We ran rev-vdW-DF2 with HSE06 band edges on the point defect Ar$_{i}$ in rhombohedral MoS$_{2}$ (each chemical potential set to the energy per atom of the pure element) (remark: a lower state may be missing; not converged with the cell's size; not checked against measurements) and found that its formation energy with the Fermi level at midgap is 3.97 eV and its defect charge state q (E$_{F}$ at midgap) is 0.00 e.